{"formula": "orthorhombic Al2TaN3O", "sg": "Immm", "xc": "MACE-MPA-0 (machine-learned potential)", "enthalpy of formation [eV/atom]": -0.7}
{"formula": "tetragonal Ni3ZnAl2", "sg": "P4/mmm", "xc": "hybrid DFT (HSE06)", "calculated E_gap [eV]": 0.0}
{"formula": "monoclinic Hg3SeTe2", "sg": "Cm", "case": "chemically ordered, Cm", "xc": "SCAN+rVV10", "remark": "doubtful: it includes the strain energy of another functional's geometry", "ΔE vs. Cc order [meV per atom]": 3.511}
{"formula": "tetragonal Mn2CoPd9", "sg": "P4/mmm", "xc": "PBEsol+SOC", "electronic density of states near the Fermi level (within about 0.4 eV) [states/eV per atom]": 1.071, "maximum local spin moment [μ_B]": 3.823, "max. abs. orbital moment on a single atom [μ_B]": 0.116}